Crystal  Symmetry  Case  Method  Remark  Result
SrSnHf2O6  P4/mmm  at 2 GPa  PBEsol  -  average volume per atom 14 A^3/atom
TiSnS4  -  isolated sheet, +2% in-plane biaxial strain  HSE06  -  theoretical bandgap energy 0.9 eV
Ti2CS2  I4/mmm  -0.5% (001) biaxial strain  r2SCAN+rVV10  doubtful  near-Fermi-level density of states (DOS, window half-width ≈ 0.2 eV) 0.187 states/eV per atom
Na2V3O8  P4bm  -  PBE+U  -  ΔE_f -2.4 eV atom⁻¹